compound & space group & case & theory & remark & calculated minimum direct band gap [eV] & measured \\
\hline
rocksalt PbSe & Fm$\bar{3}$m & (110) surface plane, thickness t = 19.8 Å & SCAN & - & 0.481 & bulk PbSe (rocksalt, Fm-3m): smallest direct gap 0.29 eV (300 K, direct) \\
C1 Ge1 Si4 & P$\bar{1}$ & (110) surface plane, thickness t = 13.8 Å & DFT (PBEsol) & doubtful: the gap is so narrow that the bands may be crossed or inverted & 0.081 & - \\
ordered PdTe$_{0.5}$Se$_{1.5}$ & P2$_{1}$ & 2D form, 1L & HSEsol & - & 2.181 & - \\
Hf2ZrS4Se2 & C2/m & - & DFT (r2SCAN) & - & 1.176 & - \\
CuPt-ordered GaP$_{0.5}$As$_{0.5}$ & - & (11$\bar{2}$0) surface plane, thickness t = 7.8 Å & PW91 & - & 1.708 & GaP0.5As0.5 (alloy, F-43m): smallest direct gap 2.04 eV (polycrystal, 1e+17 carriers per cm³, 300 K, electroreflectance) \\
cassiterite (SnO$_{2}$) & - & (001) surface plane, thickness t = 9.6 Å & HSE06@PBE & - & 2.250 & bulk SnO2 (rutile, P42/mnm): band gap 3.6 eV (single crystal) \\
ScGe2SbS5 & P3m1 & sheet, 1 layer & DFT (LDA) & - & 0.846 & - \\
zincblende AlP & - & (110) surface plane, thickness t = 15.5 Å & revPBE+D3(BJ) & - & 1.698 & bulk AlP (zincblende, F-43m): smallest direct gap 3.62 eV (298 K) \\